{"formula": "Cu4Si", "sg": "I4/m", "case": "+0.75% uniaxial strain along [001]", "xc": "DFT (PBEsol)", "density of states within about 0.2 eV of the Fermi level [states/eV per atom]": 0.261, "energy relative to the unstrained cell [meV/atom]": 0.263, "uniaxial stress, positive in tension [GPa]": 0.885}
{"formula": "Sr2Fe2OS2Cl2", "sg": "I4/mmm", "case": "+2% uniaxial strain along [001]", "xc": "r2SCAN+rVV10", "density of states within about 0.2 eV of the Fermi level [states/eV per atom]": 0.311, "spin polarisation near the Fermi level [%]": -99.95, "largest spin moment on one atom [μB]": 3.576}
{"formula": "YAu2Ge2", "sg": "I4/mmm", "case": "at 3 GPa", "xc": "HSEsol", "density of states within about 0.2 eV of the Fermi level [states/eV per atom]": 0.168}
{"formula": "HfLu2Au", "sg": "P4/mmm", "xc": "DFT (PBEsol)", "density of states within about 0.2 eV of the Fermi level [states/eV per atom]": 0.796, "mean Fermi velocity [10⁵ m/s]": 3.614, "shear modulus (Hill average) [GPa]": 43.63, "Young's modulus (Hill average) [GPa]": 112.2, "elastic constant C11 [GPa]": 146.0, "elastic constant C12 [GPa]": 43.69}
{"formula": "CrB-type NbB", "xc": "r2SCAN+SOC", "density of states within about 0.2 eV of the Fermi level [states/eV per atom]": 0.226, "mean Fermi velocity [10⁵ m/s]": 6.117}
{"formula": "B20 NiSi", "sg": "P213", "case": "uniaxially strained by +2.4% along [001], zero transverse strain", "xc": "hybrid DFT (HSE06)", "density of states within about 0.2 eV of the Fermi level [states/eV per atom]": 0.234, "energy relative to the unstrained cell [meV/atom]": 3.793, "uniaxial stress, positive in tension [GPa]": 4.470}
{"formula": "LaZnAl", "sg": "Ima2", "xc": "hybrid DFT (HSE06)", "density of states within about 0.2 eV of the Fermi level [states/eV per atom]": 0.337}
{"formula": "FeCu2Ga4", "sg": "I4/mmm", "case": "constrained to the FeCu2Al4 lattice", "xc": "r2SCAN+rVV10", "remark": "doubtful: the cells may be in different spin or electronic states, so their differences needn't come from the stated change", "density of states within about 0.2 eV of the Fermi level [states/eV per atom]": 0.277}
{"formula": "LaAgGa2Al", "sg": "I-4m2", "xc": "DFT (PBEsol)", "density of states within about 0.2 eV of the Fermi level [states/eV per atom]": 0.258, "shear modulus (Hill average) [GPa]": 54.73, "Young's modulus (Hill average) [GPa]": 135.8, "elastic constant C11 [GPa]": 148.2, "elastic constant C12 [GPa]": 45.05, "elastic constant C13 [GPa]": 61.35}
{"formula": "MgHgS2", "sg": "Pmmn", "xc": "DFT (PBEsol)", "density of states within about 0.2 eV of the Fermi level [states/eV per atom]": 0.113}
{"formula": "Ta2Nb7", "sg": "C2/m", "case": "(100) biaxial strain, ε = +2%", "xc": "DFT (PBEsol)", "density of states within about 0.2 eV of the Fermi level [states/eV per atom]": 1.421, "mean in-plane stress, positive in tension [GPa]": 2.133}
{"formula": "WZnAl2", "sg": "I-4m2", "xc": "mBEEF", "density of states within about 0.2 eV of the Fermi level [states/eV per atom]": 0.124}
{"formula": "GaAl2PBi2", "sg": "P3m1", "case": "constrained to the GaAl2PSb2 lattice", "xc": "hybrid DFT (HSE06)", "density of states within about 0.2 eV of the Fermi level [states/eV per atom]": 0.039}
{"formula": "Ru2SiGe3", "sg": "P3m1", "xc": "optPBE-vdW", "density of states within about 0.2 eV of the Fermi level [states/eV per atom]": 0.503}
{"formula": "SrBi2S6", "sg": "P-31m", "case": "+2% uniaxial strain along [1-100]", "xc": "DFT (PBEsol)", "density of states within about 0.2 eV of the Fermi level [states/eV per atom]": 0.445, "energy relative to the unstrained cell [meV/atom]": 0.488, "uniaxial stress, positive in tension [GPa]": 0.204}
{"formula": "TaWGe2Si2", "sg": "Cmmm", "xc": "DFT (r2SCAN)", "density of states within about 0.2 eV of the Fermi level [states/eV per atom]": 0.231, "Drude plasma energy (mean over directions) [eV]": 4.456, "resistivity times mean free path, ρλ (mean over directions) [10⁻¹⁶ Ω m²]": 17.99}
{"formula": "CuSiAsTe", "sg": "R3m", "xc": "DFT (r2SCAN)", "density of states within about 0.2 eV of the Fermi level [states/eV per atom]": 0.248, "mean Fermi velocity [10⁵ m/s]": 3.952}
{"formula": "PtTe", "sg": "R-3m", "case": "(0001) biaxial strain, ε = +1.6%", "xc": "optB88-vdW", "density of states within about 0.2 eV of the Fermi level [states/eV per atom]": 0.536, "mean Fermi velocity [10⁵ m/s]": 6.902, "energy relative to the unstrained cell [meV/atom]": 5.768, "mean in-plane stress, positive in tension [GPa]": 2.244}
{"formula": "Cr2IrAu5", "sg": "I4/mmm", "xc": "DFT (r2SCAN)", "density of states within about 0.2 eV of the Fermi level [states/eV per atom]": 0.533, "spin polarisation near the Fermi level [%]": 67.89, "largest spin moment on one atom [μB]": 3.829}
{"formula": "Nb2Ti2CN3", "sg": "P2/m", "xc": "hybrid DFT (HSE06)", "density of states within about 0.2 eV of the Fermi level [states/eV per atom]": 0.384}
{"formula": "BaMg2Ag4", "sg": "I4/mmm", "xc": "DFT (r2SCAN)", "remark": "doubtful", "density of states within about 0.2 eV of the Fermi level [states/eV per atom]": 0.311}
{"formula": "IrPt2", "sg": "I4/mmm", "xc": "DFT (LDA)", "density of states within about 0.2 eV of the Fermi level [states/eV per atom]": 1.768, "mean Fermi velocity [10⁵ m/s]": 3.680}
{"formula": "TaWMo4", "sg": "Cmmm", "case": "(010) biaxial strain, ε = -2%", "xc": "DFT (PBEsol)", "density of states within about 0.2 eV of the Fermi level [states/eV per atom]": 0.477, "energy relative to the unstrained cell [meV/atom]": 22.19, "mean in-plane stress, positive in tension [GPa]": -11.54}
{"formula": "VRuCuAu", "sg": "Pmmm", "xc": "WC", "density of states within about 0.2 eV of the Fermi level [states/eV per atom]": 0.583, "spin polarisation near the Fermi level [%]": 62.70, "largest spin moment on one atom [μB]": 1.168}